{"compound": "orthorhombic Ba4RuIr2O10", "space_group": "Cmc21", "system": "(010)-oriented surface, outermost layer 2 O, subsurface 2 Ba and RuIrO2", "method": "r²SCAN", "surface energy per unit area [J m⁻²]": 0.71}
{"compound": "layered perovskite Ca3Ti2O7", "system": "Gd atom occupying a Ca lattice site, position 4a, x/a = 0, y/b = 0.25, z/c = 0", "method": "r²SCAN with HSE06 band edges", "remark": "further charges may be stable; Its formation energy is below zero at every Fermi level, so either the crystal takes up this defect in bulk, or a competing phase that would limit it isn't listed, or that is only the error of Gd's chemical potential", "number of unpaired electrons outside 4f shells in charge state +1": 0.00, "number of unpaired electrons outside 4f shells in charge state 0": 1}
{"compound": "tetragonal Zr2MnPd", "space_group": "P4/mmm", "system": "neutral vacancy on the Pd sublattice, Pd-rich regime", "method": "r²SCAN", "formation energy [eV]": 2.09}
{"compound": "tetragonal Ti2VIn", "space_group": "P4/mmm", "system": "(100)-oriented surface, outermost layer 2 Ti, subsurface VIn", "method": "r²SCAN", "work function φ [eV]": 3.59}
{"compound": "4H-BaSrMn2O6", "system": "(10-12)-oriented surface, outermost layer a half-occupied layer of O, subsurface Mn", "method": "r²SCAN+U", "sphere-integrated magnetic moment of the topmost manganese atoms [μ_B]": 2.28}
{"compound": "orthorhombic RbCdCl3", "space_group": "Pnma", "system": "self-trapped hole", "method": "r²SCAN+rVV10", "self-trapping energy E_ST [eV]": 0.77, "level position above the VBM [eV]": 2.44, "lattice distortion energy [eV]": 1.67, "activation energy for hopping [eV]": 0.20}
{"compound": "chalcopyrite AgAlSe2", "space_group": "I-42d", "system": "Br on Se's site, in the growth that favours it most", "method": "r²SCAN with HSE06 band edges", "formation energy ΔE_f with the Fermi level at the center of the bandgap [eV]": 0.87}
{"compound": "triclinic Fe2B2O5", "space_group": "P-1", "system": "(01-1)-oriented surface, outermost layer O, subsurface Fe, from the bulk band edges", "method": "HSE", "ionization potential [eV]": 5.37}
{"compound": "orthorhombic HfO2", "space_group": "Pca21", "system": "As atom occupying a Hf lattice site", "method": "HSE", "(+1/-1) defect level above the top of the valence band [eV]": 2.47, "(+1/-1) defect level below the bottom of the conduction band [eV]": 3.62}
{"compound": "tetragonal Sr2Fe2OSe2F2", "space_group": "I4/mmm", "system": "(001)-oriented surface, outermost layer a half-occupied layer of Se, subsurface Fe2O, from the bulk band edges", "method": "r²SCAN", "ionization potential [eV]": 5.50}
{"compound": "α-BaHf(PO4)2", "system": "neutral vacancy on the Ba sublattice, Ba-rich regime", "method": "r²SCAN", "formation energy [eV]": 12.01}
{"compound": "rhombohedral CdGa4As4S", "space_group": "R3m", "system": "vacancy on the As sublattice, position 3a, x/a = 0, y/b = 0, z/c = 0.05", "method": "r²SCAN with HSE06 band edges", "remark": "further charges may be stable", "unpaired electron count at charge +3": 0.00, "unpaired electron count at charge +1": 0.00, "unpaired electron count at charge 0": 1, "unpaired electron count at charge -1": 0.00}
{"compound": "tetragonal AgHg2AlS4", "space_group": "I-42m", "method": "r²SCAN with HSE06 band edges", "p-type Fermi-level pinning energy relative to the valence band maximum [eV]": 0.67, "n-type Fermi-level limit below the conduction band edge [eV]": 0.01}
{"compound": "triclinic BaFe2(P2O7)2", "space_group": "P-1", "system": "(100)-oriented surface, outermost layer O, subsurface a half-occupied layer of Ba and P, from the bulk band edges", "method": "r²SCAN+U", "electron affinity (EA) [eV]": 5.02}
{"compound": "triclinic C20H14O2", "space_group": "P-1", "system": "S atom occupying an O lattice site", "method": "r²SCAN+rVV10 with HSE06 band edges", "ZPL of the conduction-band-to-defect transition (initial charge state +1) [eV]": 3.18, "relaxation energy for electron capture in charge state +1 [eV]": 0.14, "photoluminescence peak energy for radiative recombination of a conduction-band electron with the defect in charge state +1 [eV]": 3.04, "FWHM at room temperature of the luminescence from electron capture by a centre of charge +1 [eV]": 0.20}
{"compound": "monoclinic Ca4Ru2O9", "space_group": "P21/c", "system": "(10-1)-oriented surface, outermost layer O, subsurface Ca3O, from the bulk band edges", "method": "HSE", "electron affinity (EA) [eV]": 2.68}
{"compound": "AgCoF6", "space_group": "P-1", "system": "(12-1) surface, ending in 0.5 F (out of AgCoF2) over 0.5 F (out of 2 F), 0.5 F (out of 2 F), half a plane of AgCoF2, 1.5 F (out of 2 F), 1.5 F (out of 2 F), AgCoF1.5 (out of AgCoF2) and 2 F", "method": "r²SCAN+U+rVV10", "surface energy per unit area [J m⁻²]": 0.47}
{"compound": "monoclinic LaInGeS4", "space_group": "P21", "system": "H at an interstitial site, Δμ at the growth limit of lowest defect ΔH_f", "method": "r²SCAN+rVV10 with HSE06 band edges", "energy of formation for net charge +1 with the electron chemical potential at the VBM [eV]": 0.29, "energy of formation for net charge 0 with the electron chemical potential at the VBM [eV]": 1.93, "energy of formation for net charge -1 with the electron chemical potential at the VBM [eV]": 2.84}
{"compound": "InSbS3", "space_group": "Pnma", "system": "(001) surface, ending in S over Sb, from the bulk band edges", "method": "r²SCAN+rVV10", "electron affinity (EA) [eV]": 4.57}
{"compound": "3C-SiC", "system": "N atom occupying a C lattice site", "method": "DD-RSH-CAM", "remark": "further charges may be stable", "(+1/0) defect level below the bottom of the conduction band [eV]": 0.04, "experiment": "SiC (3C, F-43m): defect level below the conduction band = 55 meV, or 0.055 eV (for N, 298 K, donor)"}
{"compound": "Zr3TiBi2", "space_group": "Immm", "system": "(101) surface, ending in half a plane of Zr over Ti and, on the other side, ending in half a plane of Zr over Bi", "method": "r²SCAN", "mean specific surface energy [J m⁻²]": 1.40, "mean tensile surface stress averaged over in-plane directions [N/m]": 0.4}
{"compound": "tetragonal Sm2BiO2", "space_group": "I4/mmm", "method": "r²SCAN", "atomic volume [A^3/atom]": 21.5}
{"compound": "rhombohedral Sr2RhSi", "space_group": "R3m", "method": "r²SCAN+rVV10", "single-layer thickness (outermost atoms, center to center) [angstrom]": 3.98, "layer strain upon isolation from the bulk [%]": 2.1, "stacking period per layer in the parent crystal [angstrom]": 8.31, "shortest distance between atoms in adjacent layers [angstrom]": 4.69}
{"compound": "tetragonal Ba2TeSe2", "space_group": "I4/mmm", "system": "Sb atom occupying a Se lattice site", "method": "r²SCAN+rVV10 with HSE06 band edges", "remark": "further charges may be stable", "ZPL of the conduction-band-to-defect transition (initial charge state 0) [eV]": 1.04, "relaxation energy for electron capture in charge state 0 [eV]": 0.34, "average phonon energy for electron capture in charge state 0 [meV]": 14, "lower bound on the Huang–Rhys factor S for electron capture in charge state 0": 24.0, "classical electron capture barrier ΔE_b (initial charge 0) [eV]": 0.36, "photoluminescence peak energy for radiative recombination of a conduction-band electron with the defect in charge state 0 [eV]": 0.70}